First-principles data

formula & space group & system & functional & result & expt. \\
\hline
trigonal Ga$_{3}$NPSb & P3m1, trigonal & - & PET-MAD-S 1.6 (machine-learned potential) & volume 19.7 Å³/atom & - \\
Li3AuCl4 & R3m & - & vdW-DF2 & lowest optical phonon at the zone centre (negative if imaginary) -58.92 cm⁻¹ & - \\
orthorhombic GeV$_{5}$ & Cmmm, orthorhombic & under 5 GPa pressure & mBEEF & density of states within about 0.2 eV of the Fermi level 0.841 states/eV per atom & - \\
orthorhombic ClO$_{2}$PbSb & Cmcm, orthorhombic & - & PBEsol & mean electronic relative permittivity 5.935; long-wavelength refractive index (mean over directions) 2.436 & refractive index 2.35 (nadorite, at 589 nm) \\
tetragonal Al$_{7}$Cu & P4/mmm, tetragonal & - & vdW-DF & volume 16.3 Å³/atom & - \\
orthorhombic Ag$_{4}$BaGe$_{2}$Si$_{2}$Sr & Amm2, orthorhombic & (001) in-plane biaxial strain of +1.5% & r²SCAN & lowest optical phonon at the zone centre (negative if imaginary) 45.41 cm⁻¹ & - \\
Ag2CdGeSeTe3 & Cm & +1% uniaxial strain along [100] & Hartree-Fock & energy relative to the unstrained cell 0.490 meV/atom; uniaxial stress, positive in tension 0.430 GPa & - \\
monoclinic Al$_{3}$AsPSb & Cm, monoclinic & shear strain of +4.5% between the [010] and [001] directions & HSE06 & calculated band gap 1.17 eV & - \\